With scalar-relativistic LDA, we obtain for a pair of neutral Cr and Hg atoms in vacuum (lowest state identified, atoms colliding head-on, vs. initial relative kinetic energy) (remark: not checked against measurements) an apsis of the collision at 1 eV of 2.101 Å, an apsis of the collision at 3 eV of 1.934 Å, an apsis of the collision at 10 eV of 1.686 Å, an apsis of the collision at 30 eV of 1.421 Å, an apsis of the collision at 100 eV of 1.120 Å and an apsis of the collision at 300 eV of 0.876 Å. With B2GP-PLYP-D3(BJ)//ωB97X-D3(BJ), we obtain for gaseous RuOBr (name: bromooxoruthenium) (remark: not checked against measurements; a ground state's spin is unsure; lacks the spin-orbit correction) a vertical ionization potential of 9.18 eV. Calculations on a Zn atom (bonded to 4 O; 3.65 Å from the defect) at interstitial H (charge -1; as a hydroxyl; nearest metals Zn at 2.4 Å, Ga at 2.4 Å, Ga at 2.5 Å, In at 2.7 Å and Zn at 2.7 Å) in a-InGaZnO4 (cooling rate 270 K/ps) with DFT (r2SCAN) (remark: such values missed their lab check; a learned potential made the glass; the structure isn't a minimum in HSE06; it may ionize in a larger cell; metals trap two of the electrons, and in HSE06 such forms are almost never as stable as charge +1) yield a C_Q(⁶⁷Zn) of 21.4 MHz and an electric field gradient asymmetry parameter of 0.52. Calculations on the reaction Hf-O + HF → Hf-F + H-O of one molecule with one Hf-O bond in HfAl2O5 glass (one Hf–O bond (2.12 Å, chosen for a low saddle-point energy), Hf under attack 6-fold coordinated by O, leaving O shared by 2 Al and 1 Hf at 100° and 106° to the bond) with r2SCAN on r2SCAN+rVV10 geometries (remark: the same calculation in r2SCAN+rVV10 missed its lab check on reaction energies; a learned potential made the glass; the search is unsure in glasses with a metal; the molecule falls apart with no barrier; the attacked bond doesn't fully break) yield an energy of the product minus that of the free molecule plus the empty glass of -0.47 eV. With DFT (PBEsol), we obtain for monoclinic Ga2O3 (space group #12) (monoclinic β-gallia structure, b < c < a, β = 104°, isotropic in-plane tensile strain in (100), stress-free along the normal) (remark: not checked against measurements; in r2SCAN an instability sets in before the peak) a theoretical biaxial strength at the first true-stress peak of 15.5 GPa and an engineering strain at the ideal biaxial strength of 8.8 %. With RPBE//r2SCAN+rVV10, we obtain for the reaction SiH4(g) → SiH3* + H* (dissociative adsorption) at two neighbouring rebonded atoms at a step's foot (bare Si and bare Si) on clean Si(001)-2×1 with rebonded SB steps (4.73 nm² cell) (remark: r2SCAN+rVV10 missed its lab check on barriers; the steps were kept buckled, though a level form with spins is lower in some methods) an activation barrier relative to the adsorbed state of 0.10 eV and an ETS relative to separated reactants of 0.13 eV. With ωB97M-V//ωB97X-D3(BJ), we obtain for gaseous Al(OMe)2 (name: dimethoxoaluminium) an Al 3s character of the orbital vacated on vertical ionization of 49 %, an Al 3p character of the orbital vacated on vertical ionization of 24 %, an O 2p character of the orbital vacated on vertical ionization of 14 %, a portion of the vertically ionised orbital falling outside the shells occupied in the free atoms of 6 % and an rms radius of the orbital vacated by ionization without geometry relaxation of 1.7 Å. Calculations on interstitial O in α-AlF3 (space group R-3c) with hybrid DFT (HSE06) (remark: a lower state may be missing; the guest may have taken a host atom's site; this method missed its lab check) yield a q_min (lowest stable charge state) of -2 e. With transition-state theory on rev-vdW-DF2//r2SCAN+rVV10, we obtain for the reaction HfCp(NMe2)3 → Hf(C5H5)(NMe2)2* + NMe2* (HfCp(NMe2)3 = (cyclopentadienyl)tris(dimethylamido)hafnium) at a full inhibitor layer of N,N-dimethylaniline (bound by PhNMe2 → C8H10N* + ½ H2; 2.0 per nm²) on bare W(110) (1.48 nm² cell, gas at 10 Pa) (remark: not checked against measurements; from a constrained structure, not a true saddle; the final products' energy is unknown; with estimated vibrations) a common logarithm of the net per-site reaction rate in s⁻¹ at 150 °C, competition from other reactions ignored of -76.2, a common logarithm of the net per-site reaction rate in s⁻¹ at 250 °C, competition from other reactions ignored of -63.0 and a common logarithm of the net per-site reaction rate in s⁻¹ at 350 °C, competition from other reactions ignored of -54.0. With hybrid DFT (HSE06), we obtain for Ir_{Ti} in rutile (O2Ti) a ZPL energy for electron capture by the +1 charge state of 1.87 eV, a relaxation energy E_rel (electron capture, initial charge +1) of 0.68 eV, a mean phonon energy Eph for capture of an electron by the +1 charge state of 84 meV, a S (Huang–Rhys, lower bound) for e⁻ capture at q = +1 of 8.1, a classical barrier for electron capture by multiphonon emission at a center of charge +1 of 0.52 eV and an emission peak energy for radiative electron capture in charge state +1 of 1.19 eV. Calculations on the gas-phase dissociation HfCp2Br → HfCp2 + Br with ωB97M-V//ωB97X-D3(BJ) (remark: not checked against measurements; a ground state's spin is unsure) yield a BDE(0 K) of 4.80 eV. With rev-vdW-DF2, we obtain for N2H4* decomposition to 2 NH2* on the (110) surface of molybdenum already carrying 2.3 cyclopentadienyl (Cp) groups per square nanometer (simulation cell of 1.75 nm² in the surface plane) (remark: this method missed its lab check on clean surfaces' barriers; the clean surface's cell may differ in width) a change in transition-state energy from the clean surface, with both energies relative to the gas of 0.39 eV. With HSE06-D3(BJ)//r2SCAN+rVV10, we obtain for the reaction Ga* + F* + Hacac(g) → Ga(acac)* + HF(g) at a top Ga atom (originally bonded to 3 N and 3 F) on GaN(0001), with three F for every four top Ga atoms (lateral cell area of 1.40 nm²) (remark: not checked against measurements; the polar slab has an unscreened field) a reaction energy of the ligand's uptake of -1.86 eV. With PBE0-D3(BJ)//ωB97X-D3(BJ), we obtain for TiH⁻ formation by electron attachment to gas-phase Ti(O)H with loss of a neutral oxygen atom (remark: not checked against measurements) a thermochemical reaction threshold ΔE(0 K) of 6.18 eV. Calculations on the gas-phase reaction TaCl4(hmds) → TaCl4 + hmds (hmds: bis(trimethylsilyl)amido) with ωB97M(2)//PBE0-D3(BJ) (remark: not checked against measurements) yield an enthalpy of bond dissociation at 298 K of 389.5 kJ mol⁻¹. Calculations on wurtzite AlN with charge-compensating vacancies on 4.17% of cation sites and 4.17% of N sites (fully relaxed Al46N46 supercell) with hybrid DFT (HSE06) yield a unit-cell edge length a of 3.125 Å and a lattice constant c of 4.977 Å. Calculations on an O vacancy near the interface of Al2O3 on Si(001) (0.2 Å into the amorphous Al2O3 from interface 1, the upper (001) face of Si against Al2O3, total charge 0, reaction: among the atoms of the O vacancy + H2, a step that breaks Si-Si, Al-O, O-Al, O-Al and H-H and forms Si-H, Si-H, Si-H and Al-H) with HSE06 + transition-state theory with a kT/h prefactor (remark: one path at one site in one model; a more direct path may be much lower; not checked against measurements) yield a log₁₀ of the forward reaction rate (s⁻¹) including zero-point energy at 125 °C of -9.2, a log₁₀ of the forward reaction rate (s⁻¹) including zero-point energy at 400 °C of 0.1, a log10(k_rev/s⁻¹) with zero-point energy correction at 125 °C of -1.0 and a log10(k_rev/s⁻¹) with zero-point energy correction at 400 °C of 4.9. Calculations on polar orthorhombic ZrO2 (space group 29) with a cation-site Ge fraction of 6.25% ((001) film, -2% biaxial strain, one Zr30Ge2O64 SQS) with r2SCAN+rVV10 (remark: not checked against measurements) yield a mean strain-clamped static permittivity, electronic plus ionic of 24.5, a static dielectric constant perpendicular to the film plane at constant strain of 29.4, a mean optical dielectric constant of 5.01, a low-frequency dielectric constant along [100], the long axis, at constant strain of 19.4, a κ along b (static, fixed strain) of 24.7 and a static relative permittivity εr along the polar c-axis at constant strain of 29.4. With ωB97M-V/C-PCM//B3LYP-D4, we obtain for hydrolytic P–O scission by H3O⁺(aq) in PO(OH)2-OPO(OH)2 (PSG cluster model) (with 3 extra explicit water molecules and 1 M etchant, via an associative route) (remark: this method missed its lab check; probably too high, as the hydronium must stay beside the bond) a Δ‡G at 25 °C (greatest increase from the reactants or any preceding local minimum) of 78.5 kJ mol⁻¹ and a log10(k_Eyring/s⁻¹) per bond at 25 °C with 1 mol/L etchant of -1.0. With detailed balance with unit sticking on r2SCAN+rVV10//rev-vdW-DF2, we obtain for Al(CH3)2F adsorbed on Al-terminated Al3Ti(110) (remark: the same calculation in rev-vdW-DF2 missed its lab check on binding energies; some starts fell apart, so it may be short-lived) a log10 k_des(200 °C) in s⁻¹ of 1.6, a log10 k_des(300 °C) in s⁻¹ of 4.4 and a log10 k_des(400 °C) in s⁻¹ of 6.3. Calculations on cation-vacancy-compensated O-doped zinc blende Al0.67Sc0.33N (O on 12.5% of anion sites, vacancies on 4.17% of cation sites) (fully relaxed, single Al30Sc16N42O6 SQS) with DFT (LDA) (remark: not checked against measurements) yield a unit-cell edge length a of 4.480 Å. Calculations on the etch step (*O)SiF3 + HCl(g) → *OH + SiClF3(g) (HCl breaking the last Si-O back bond; once the site has reacted with 1 HF) on a-SiO2 with 4.1 F atoms/nm² (surface Si with pre-reaction bonds to F of 1.56, 1.57 and 1.57 Å and to O of 1.61 Å, of which the 1.61 Å one breaks, lateral cell area 1.45 nm²) with r2SCAN+rVV10 (remark: one patch of a glass that a learned potential made; one site of one small amorphous model; the surface is metastable, as it has a lower form; charges from the smooth valence density) yield a Bader effective charge of the reacting O atom at the reaction's saddle point of -1.54 e, a Bader effective charge of the reacting Si atom at the reaction's saddle point of 3.24 e, a Bader effective charge of the reacting Cl atom at the reaction's saddle point of -0.63 e and a Bader effective charge of the reacting H atom at the reaction's saddle point of 0.60 e. Calculations on Fe_{Al} in monoclinic Al7N8Sc (space group #8) (ordered alloy, Wyckoff position 2a, coordinated by 4 N at an average distance of 1.91 Å) with r2SCAN with HSE06 band edges (remark: a charge may not be stable; the carriers may be the host's own; this method missed its lab check) yield a max. stable charge state q of 3 e. With r2SCAN+rVV10, we obtain for Ni-doped Pbcn HfO2 (3.12 cat.% Ni) with compensating O vacancies on 1.56% of O sites (fully relaxed, single Hf31NiO63 SQS) a volume per cation site of 36.31 Å^3 and a net spin magnetic moment of the simulation cell, parallel initial spins of 2 μB. Calculations on a surface O atom (bonded to Ti and 4 Sr; level with the surface's top heavy atom; one of 8 alike) of bare tetragonal SrTiO3(001), SrO-ended with PBEsol ΔSCF on r2SCAN+rVV10 geometries (remark: its lab check passed, but had no case like this; the real surface's full reconstruction is left out) yield an O 1s ionization potential (IP, relative to vacuum, aligned to one experimental line) of 531.88 eV and an O 1s CLS relative to the substrate component of 0.13 eV. With scalar-relativistic r2SCAN, we obtain for a pair of neutral V and Cd atoms in vacuum (lowest-lying electronic state obtained) a highest occupied orbital eigenvalue εH at 0.25 Å of -1.58 eV, a highest occupied orbital eigenvalue εH at 0.3 Å of -3.12 eV, a highest occupied orbital eigenvalue εH at 0.35 Å of -4.35 eV, a highest occupied orbital eigenvalue εH at 0.4 Å of -4.60 eV, a highest occupied orbital eigenvalue εH at 0.45 Å of -4.34 eV and a highest occupied orbital eigenvalue εH at 0.5 Å of -4.01 eV. With RPBE//rev-vdW-DF2, we obtain for monoclinic O47W17 (space group #10) (remark: not checked against measurements; open d shells are described poorly without a U) a ΔEf of -1.99 eV atom⁻¹. Calculations on the Cl⁻ + InFCl dissociation channel of isolated InFCl2⁻ with ωB97M-V//ωB97X-D3(BJ) (remark: not checked against measurements) yield an energy of dissociation at 0 K of 2.50 eV. With optB88-vdW//r2SCAN+rVV10, we obtain for the reaction O-H* + Mo(NtBu)2(NMe2)2 → O-Mo(NtBu)(NHtBu)(NMe2)2* (Mo(NtBu)2(NMe2)2 = bis(tert-butylimido)bis(dimethylamido)molybdenum) on Cu2O(100) model of the Cu native oxide, with 5.6 bridging OH sites per nm² (lateral cell area: 1.43 nm²) (remark: r2SCAN+rVV10 missed its lab check on barriers; a higher saddle may lie on the way; an unconfirmed saddle) an activation energy from the adsorbed state of 0.82 eV and an ETS relative to the separated reactants of -0.57 eV. Calculations on substitutional Bi on the Se site in a freestanding puckered SnSe monolayer with hybrid DFT (HSE06) (remark: such values missed their lab check) yield an E(+/0) - E_VBM of 0.38 eV, an E_CBM - E(+/0) of 1.22 eV, an ε(+1/0) − E_vac of -4.39 eV, an E(0/-) - E_VBM of 0.61 eV, an E_CBM - E(0/-) of 0.99 eV and an ε(0/-1) − E_vac of -4.16 eV. Calculations on SiH2F2 adsorbed on Ru/Si-terminated CsCl-type RuSi(110) with detailed balance with unit sticking on optB88-vdW//rev-vdW-DF2 (remark: the same calculation in rev-vdW-DF2 missed its lab check on binding energies; some starts fell apart, so it may be short-lived) yield a log10 k_des(200 °C) in s⁻¹ of 1.9, a log10 k_des(300 °C) in s⁻¹ of 4.4 and a log10 k_des(400 °C) in s⁻¹ of 6.2. With PBEsol on HSE06 geometries, we obtain for the Ge_{In}–F_{i} pair in bixbyite In2O3 (space group #206) (charge +1, spin 1/2, on the In site with 6 O at a mean 2.18 Å, about C1 symmetry, nucleus: O with 1 Ge at 2.00 Å and 3 In at 2.21 to 2.28 Å, 2.38 Å from the atom with the most spin) (remark: a lower, rearranged state exists) a Fermi contact hyperfine coupling a_iso of ¹⁷O of -17.4 MHz, a ¹⁷O anisotropic hfi parameter (A∥ − a)/2 of -29.8 MHz, a ¹⁷O nuclear quadrupole coupling e²Qq/h of -2.80 MHz and a Voronoi spin population of the atom of 0.184 electrons.